compound	symmetry	case	functional	remark	result
Zr2NiZn3	-	slab cut parallel to the (10-10) plane, thickness ≈ 9 Å, indices referred to the ordered cell, Li substituted for the outermost Zn	PBEsol	-	average DOS within approximately ±0.2 eV of the Fermi level 0.911 states/eV per atom; spin polarization near the Fermi level 1.36 %; largest local magnetic moment (spin contribution) 0.385 Bohr magnetons
HfNb2C3	P-3m1	Mo substituting for Nb, 1 in 8	r2SCAN+SOC	-	average DOS within approximately ±0.4 eV of the Fermi level 0.279 states/eV per atom
PdPt5Sn8	P2/m	-	r²SCAN	doubtful: it includes the strain energy of another functional's geometry	mixing energy relative to Pt3Sn4 and Pd3Sn4 in the R-3m structure -6.193 meV/atom
LaInZnTe2Se	Pm	-	MACE-MPA-0 (machine-learned potential)	-	K_0 16 GPa
Mg2Hg3Zn2SbTe6	P1	closely spaced dopants	optB88-vdW	doubtful: it includes the strain energy of another functional's geometry	E(pair) − E(isolated defects) -0.291 eV
Ge3Si5	I-42m	-	HSE06	-	calculated widest band gap in the vicinity of the Fermi level 1.107 eV; calculated E_gap (HOMO-LUMO) 1.107 eV
LiCeCu2P2	P-3m1	-	HSEsol	-	calculated VBM–CBM gap 0.00 eV
CaAu5Ge2	Immm	-	LDA	doubtful: it includes the strain energy of another functional's geometry	formation energy from the elements -0.27 eV/atom
Zn4SSeTe2	R3m	-	PBEsol	-	calculated widest band gap in the vicinity of the Fermi level 0.390 eV; calculated E_gap (HOMO-LUMO) 0.390 eV
Nb6CuP2	P-62m	-	MACE-MPA-0 (machine-learned potential)	-	cell volume per atom 15.8 Å³/atom
SnGe3	Cmcm	(001) surface, 8.3 Å film, hydrogen-capped	vdW-DF3-opt1	-	valence band maximum below the vacuum level 4.58 eV
Cd4AtCl7	P1	-	HISS+SOC	-	hole effective mass m_h* harmonically averaged over directions 2.034 m_0
Ba4PtAg2	P-1	neutral V_Ag, 35-atom supercell, referenced to the pure elements	PBEsol	-	defect formation energy 0.55 eV
In2Ti2O7	C2/m	P_O (2-fold site), 1 in every 21 substituted	vdW-DF	doubtful: it includes the strain energy of another functional's geometry	substitution energy 6.47 eV
WTi3O8	P2/m	-	vdW-DF2	-	average DOS within approximately ±0.4 eV of the Fermi level 0.483 states/eV per atom
Cd4PdPtCu6	R-3m	-	PET-OMat-S (machine-learned potential)	-	elastic stiffness coefficient c44 31.54 GPa; ω_max(Γ) of the simulation cell 286.1 cm^-1; ν_H 0.351; longitudinal wave velocity of the polycrystalline aggregate 3.985 km/s; S-wave velocity of the polycrystalline material 1.911 km/s; Debye temperature Θ_D from the average sound velocity 256.0 K